Simulation summary

We ran r2SCAN on r2SCAN+rVV10 geometries on a Zr atom (bonded to 4 Cl, and to 2 N of the surface) of intact adsorbed ZrCl4 on bare GaN(10-10) (coverage 1.01 per nm²) (remark: less sure, as electrons probably drifted into a level that the hole pulls down) and found that its Bader charge of Zr (with the core hole, counting its charge) is 2.21 e and its adsorbate's gain of Bader electrons with the core hole (which overstates the charge transfer) is 0.70.
When a surface Zr atom (bonded to 6 O, and to F of the adsorbate; 1.6 Å below the adsorbate-free surface's top heavy atom) beside intact adsorbed XeF2 on hydroxylated m-ZrO2(-111) at a bridging OH coverage of 4.5 nm⁻² (surface coverage 0.75 nm⁻²) is calculated with r2SCAN on r2SCAN+rVV10 geometries (remark: at best metastable, as a reacted form is lower), the Bader charge of Zr (ground state) is 2.66 e and the Bader charge of Zr (with the core hole, counting its charge) is 2.72 e.
When Zr_i in amorphous Si3N4 (q = +3, average of the lowest-energy sites of the cells) is calculated with r2SCAN (remark: a learned potential made the glass; the guest binds to a flaw of the glass in some cells), the Bader charge of Zr is 2.03 e and the net spin moment is 1 μB.
We ran r2SCAN on r2SCAN+rVV10 geometries on a Zr atom (bonded to 4 N, and to O of the surface) of intact adsorbed Zr(NEtMe)4 on amorphous Al2O3 surface with OH at an areal density of 7.2 nm⁻² (surface coverage 0.45 nm⁻²) (remark: one small patch, and a learned potential made the glass; the surface is metastable, as it has a lower form; at best metastable, as a reacted form is lower; a bond of the surface opens) and found that its Bader charge of Zr (ground state) is 2.37 e, its Bader charge of Zr (with the core hole, counting its charge) is 2.27 e and its adsorbate's gain of Bader electrons with the core hole (which overstates the charge transfer) is 0.12.
When an extra Zr atom in amorphous TaB2 (relaxed from the largest voids, mean over sites) is calculated with r2SCAN (remark: a learned potential made the glass), the Bader charge of Zr (at the easiest hop's saddle) is 1.42 e, the Bader volume of Zr (at the easiest hop's saddle) is 12.9 Å³, the magnetic moment of Zr (at the easiest hop's saddle) is 0 μB and the distance from Zr to its nearest atom (at the easiest hop's saddle) is 2.25 Å.
When vacancy-assisted Zr migration in WSi2 [I4/mmm, No. 139] (substitutional on the W site, paired with V_W) is calculated with r2SCAN, the Bader charge of Zr (at the transition state) is 1.17 e, the magnetic moment of Zr (at the transition state) is 0 μB, the relaxation volume (at the transition state) is 14.3 Å³, the shortest Zr-Si distance (at the transition state) is 2.60 Å and the shortest Zr-W distance (at the transition state) is 3.17 Å.
When a Zr atom (bonded to 3 N and 5 C) of intact adsorbed ZrCp(NMe2)3 on bare Cu(111) (coverage 0.67 per nm²) is calculated with r2SCAN on r2SCAN+rVV10 geometries, the Bader charge of Zr (ground state) is 2.21 e, the Bader charge of Zr (with the core hole, counting its charge) is 1.92 e and the adsorbate's gain of Bader electrons with the core hole (which overstates the charge transfer) is 0.93.
We ran r2SCAN on Zr_i in amorphous WSi2 (inserted into the largest voids, then relaxed, average over sites) (remark: a learned potential made the glass) and found that its Bader charge of Zr (at rest) is 1.47 e, its Bader volume of Zr (at rest) is 13.5 Å³, its magnetic moment of Zr (at rest) is 0 μB and its distance from Zr to its nearest atom (at rest) is 2.64 Å.